Formula	Symmetry	System	Functional	Remark	Result
monoclinic HfO2	P21/c	Sn on Hf's site next to interstitial F, charge -3, atom: O with 3 Hf at 1.99 to 2.89 Å, 1 Sn at 2.32 Å, 1 F at 2.39 Å and 1 O at 2.40 Å, 2.3 Å from the defect	r2SCAN	-	O Bader charge q (ground state) -1.28 e; Δq_Bader(O) relative to the pristine bulk 0.01 e
AlAs	-	chromium interstitial (Cr_i)	DD-RSH-CAM	a lower state may be missing; less sure for a partly filled d or f shell; a charge may not be stable; this method missed its lab check	(+/2+) defect level above the top of the valence band 0.18 eV; (+/2+) defect level below the bottom of the conduction band 2.05 eV
paired Mg_Hf and V_O at the 180° DW on (010) in o-Hf0.5Zr0.5O2 (Pca2_1)	-	Pbca-type DW (tetragonal-mode reversal, no polar-layer shift), alternating (001) cation planes, charge state 0, complex at (0, 0, 0) and (0.25, -0.25, 0.25) of the nonpolar parent, 3-coordinate O site, 53 Å² of DW per complex, DW migration with O crossing the cation plane	HSE06 on r²SCAN+rVV10 geometries	not checked against measurements	barrier to the wall stepping through the defect in the more favourable direction 1.021 eV; domain-wall step barrier through the defect, harder direction 1.098 eV; ΔE_barrier for the DW to pass the defect, overall, easier direction 1.065 eV; maximum cumulative energy rise as the domain wall passes the defect, harder direction 1.098 eV; barrier to domain-wall motion in the defect-free reference, same wall area 0.849 eV
MgO	-	iron interstitial (Fe_i), q = +2, 4 unpaired spins	HSE06	-	d(Fe–Mg) for the 3rd–4th nearest Mg atoms 2.39 Å; Fe–Mg bond-stretching force constant k (3rd–4th closest Mg atoms) 6.9 eV/Å²
BPSG oxide with atomic ratios B/Si = 3/14 and P/Si = 2/14 (simulation cell Si28B6P4O75)	-	one HCl molecule, bottleneck geometry for a single cell: centre to nearest atom of the empty glass 2.1 Å, ring composition 7 Si, 2 B and 9 O, shortest guest–glass separation H···O 1.95 Å	PBE0-D3(BJ) on r²SCAN+rVV10 geometries	not checked against measurements; the glass is a bond-switching model; for the intact gas, which may also react with the glass; the top is approximate, as no saddle converged	gas permeation barrier, taken as the maximum insertion energy along the easiest path through the glass with respect to the free gas 0.61 eV; diffusion activation energy ED (maximum along the most favourable pathway through the glass, measured from the most stable site) 1.14 eV
α-cristobalite SiO2(101) with 4.9 single silanols per nm²	-	reaction O-H* + SiH(NMe2)3 → O-Si(NMe2)3* + H2 (first ligand exchange), 1.63 nm² cell	HSE06-D3(BJ)//r²SCAN+rVV10	r2SCAN+rVV10 missed its lab check on barriers	energy barrier measured from the adsorbed state 1.90 eV; transition-state energy relative to the separated reactants 0.89 eV; reverse activation barrier measured from the adsorbed final state 2.78 eV; Ea,overall incl. desorption (largest energy increase from any state to a later one) 1.90 eV
C dangling bond (backed by three C, a C on a Si site of the top layer) with P in place of the C near the interface of SiO2 on the polar faces of 4H-SiC (model 4)	-	depth 1.1 Å in the 4H-SiC, SiO2 on Si-face (0001), interface 1	r2SCAN	one site in one model; not checked against measurements	passivation reaction energy (negative if exothermic) exchanging atoms with black P and graphite (Fermi level at mid-gap of 4H-SiC) -2.75 eV
pristine (001) facet of C54-type TiSi2	-	F atom (bonded to C; F-C 1.35 Å; one of 3 alike) of intact adsorbed hexafluoroacetylacetone (enol), coverage 0.64 × 10¹⁴ cm⁻²	r²SCAN ΔSCF on r²SCAN+rVV10 geometries	not checked against measurements; the thin slab distorts; the surface is metastable, as it has a lower form	core-level F 1s binding-energy shift (relative to F bonded to C in gaseous Hhfac, 1.32 Å from its heavy neighbour, after adding the adsorbate-free surface's work function) -2.50 eV; initial-state part of the F 1s shift (relative to F bonded to C in gaseous Hhfac, 1.32 Å from its heavy neighbour, after adding the adsorbate-free surface's work function) -0.66 eV; final-state (screening) part of the F 1s shift (relative to F bonded to C in gaseous Hhfac, 1.32 Å from its heavy neighbour, after adding the adsorbate-free surface's work function) -1.84 eV
bare (110) face of tungsten	-	reaction Mo(NtBu)2(NMe2)2 → Mo(NtBu)2(NMe2)* + NMe2* (Mo(NtBu)2(NMe2)2 = bis(tert-butylimido)bis(dimethylamido)molybdenum) at a full inhibitor layer of bis(dimethylamino)dimethylsilane (bound by SiMe2(NMe2)2 → SiC4H12N* + C2H6N*; 1.3 per nm²), lateral cell area 1.48 nm², under 10 Pa of gas	transition-state theory on rev-vdW-DF2//r²SCAN+rVV10	not checked against measurements; the inhibitors move aside, over an unknown barrier; with estimated vibrations	Ea(from adsorbed state, 250 °C) in the Arrhenius rate law 3.32 eV; log10 of the surface reaction rate constant relative to the adsorbed state, k in s⁻¹, T = 250 °C -22.7; log10 of the reaction probability per impingement at T = 250 °C -37.2
interstitial O in non-crystalline Ga-Zn oxide of metal ratio Ga:Zn = 5:1	-	where at net charge 0 the defect is a peroxide dumbbell, its two O ends bound to Ga at 2.06/2.07 Å and 1.93/2.06 Å respectively	DD-PBE0	a learned potential made the glass; not checked against measurements, and a related check on crystals missed; a single hole may be bound too weakly; one site in one model	correlation energy U including structural relaxation -1.25 eV
gas-phase protolysis Ir(EtCp)(chd) + CH3OH → Ir(CH3O)(chd) + EtCpH	-	EtCpH: 1-ethylcyclopentadiene, chd: 1,3-cyclohexadiene	PW6B95-D3(BJ)//ωB97X-D3(BJ)	the same calculation in ωB97M-V missed its lab check on activation energies; the saddle lies below the separated products; part of the path wasn't followed, so the barrier may be higher	enthalpy of activation at 298 K (singlet pathway, from separated reactants) 149.0 kJ/mol
a-InGaZnO4 (cooling rate 3 K/ps)	-	O atom (bonded to 2 In and 1 Ga; 2.93 Å from the defect) at an O vacancy (charge 0; the missing O was bonded to 2 In and 1 Ga; nearest metals Ga at 1.5 Å, In at 1.8 Å, In at 2.4 Å, Zn at 3.2 Å and Zn at 3.2 Å)	HSE06 on r²SCAN geometries	such values missed their lab check; a learned potential made the glass	¹⁷O C_Q 4.22 MHz
bare TiN(100) surface	-	surface Ti atom (bonded to 5 N, and to C of the adsorbate; 0.1 Å below the adsorbate-free surface's top heavy atom) beside reacted SiMe3Cl (split into C3H9Si (on N and Ti) and Cl (on Ti)), coverage 0.86 × 10¹⁴ cm⁻²	RPBE ΔSCF on r²SCAN+rVV10 geometries	its lab check passed, but had no case like this; its calibration, in a metal, may not carry over; other products may be lower	Ti 2p3/2 binding energy (referenced to the Fermi level, calibrated to one measured line) 454.72 eV
the reactant complex of the gas-phase oxidative addition Mo(CH2CHCH2)Cp(CO) + CH3OH → MoH(CH2CHCH2)(CH3O)Cp(CO)	-	singlet	PW6B95-D3(BJ)//ωB97X-D3(BJ)	not checked against measurements	ΔH(298 K) relative to separated reactants -83.6 kJ/mol
polar orthorhombic Hf0.5Zr0.5O2 (space group 29) with a cation-site Ti fraction of 6.25%	-	(111) layer biaxially strained by -3%, one Hf15Zr15Ti2O64 quasirandom cell, no configurational averaging	r²SCAN+rVV10	-	volume/cation 32.03 Å^3; average anion off-centring along the polar direction, relative to the fluorite sites 0.308 Å; σin-plane, mean (+ tensile, − compressive) -13.5 GPa
Si(100)-(2×1):F with F–Si–Si–F dimers	-	Xe atom (no bond to the surface) of reacted XeF2 (split into Xe (with no bond to the surface) and 2 × F (on Si)), coverage 0.85 × 10¹⁴ cm⁻²	r²SCAN ΔSCF on r²SCAN+rVV10 geometries	its lab check passed, but had no case like this; other products may be lower	Xe 3d5/2 binding energy (referenced to the vacuum level of the adsorbate-free surface, calibrated to one measured line) 675.58 eV
the gas-phase ion-pair formation e⁻ + PdF3 → PdF2⁺ + F⁻ + e⁻	-	-	CCSD(T)//ωB97X-D3(BJ)	not checked against measurements; a ground state's spin is unsure	reaction threshold energy from thermochemistry at 0 K 10.10 eV
non-crystalline In–Ga–Zn oxide with [In]:[Ga]:[Zn] = 1:3:2	-	O atom (bonded to 2 In and 1 Ga; 3.71 Å from the defect) at an O vacancy holding one H (charge +1; as H on metal; the missing O was bonded to 2 Ga and 1 Zn; nearest metals Ga at 1.9 Å, Zn at 1.9 Å, Ga at 2.4 Å, Ga at 3.7 Å and Zn at 3.9 Å)	HSE06 on r²SCAN geometries	such values missed their lab check; a learned potential made the glass	¹⁷O C_Q -4.05 MHz
orthorhombic NiSi	Pnma	unsupported 1.17-nm-thick nanosheet with (010) faces, made, thickness: 7 atomic layers, top-side adsorbate: ordered O at 3.5 atoms/nm², temperature: 300 K, transport direction: [100]	PBEsol on rescaled r²SCAN geometries	not checked against measurements	ballistic conductance per unit width at E − EF = -0.2 eV 6.08 G₀/nm; ballistic conductance per unit width at E − EF = -0.1 eV 6.92 G₀/nm; ballistic conductance per unit width at E − EF = +0.1 eV 7.55 G₀/nm; ballistic conductance per unit width at E − EF = +0.2 eV 7.86 G₀/nm
SiFI3 on Si-terminated tetragonal MoSi2(112)	-	-	rev-vdW-DF2	an adsorbate has partly split	change in zero-point vibrational energy (ZPVE) upon adsorption -0.03 eV; q_ads (Bader) -0.74 e; work function change upon adsorption at one adsorbate per 1.24 nm² 0.26 eV; top harmonic vibrational frequency of the adsorbed species 775 cm-1
Sc6Pb5	Ibam	r2SCAN structure, axes c < a < b	PBEsol	-	ballistic-limit conductance per cross-sectional area, current crossing the (001) plane 0.175 ×10¹⁵ S/m²; ballistic-limit conductance per cross-sectional area, current crossing the (100) plane 0.177 ×10¹⁵ S/m²; ballistic-limit conductance per cross-sectional area, current crossing the (010) plane 0.168 ×10¹⁵ S/m²; ballistic-limit conductance per cross-sectional area, current crossing the (110) plane 0.180 ×10¹⁵ S/m²; ballistic-limit conductance per cross-sectional area, current crossing the (101) plane 0.181 ×10¹⁵ S/m²; ballistic-limit conductance per cross-sectional area, current crossing the (011) plane 0.180 ×10¹⁵ S/m²
the reactant complex of the gas-phase reaction Hf(CH3O)(MeCp)2(CH3) + Si(OH)(NH2)3 → Hf(OSi(NH2)3)(MeCp)2(CH3) + CH3OH	-	singlet; second reactant: a molecular model of a silanol on nitride; surface modeled: silicon nitride	ωB97X-D3(BJ)	-	H–O separation for the bond created by the reaction 1.82 Å; Mayer bond order of the H–O bond formed in the reaction 0.06
the asymmetric 48.6° grain boundary (2 -5 0)/(-14 -1 8) (Σ87) in bcc Mo	-	-	RPBE	not checked against measurements	grain boundary formation energy 2.06 J/m²
the gas-phase reaction ScCl3 → ScCl2 + Cl	-	-	a collision-limit estimate on CCSD(T)//PBE0-D3(BJ) with Lindemann falloff	not checked against measurements	upper bound on the rate constant as log10(k/s⁻¹), 300 °C, 100 Pa N2 -31.2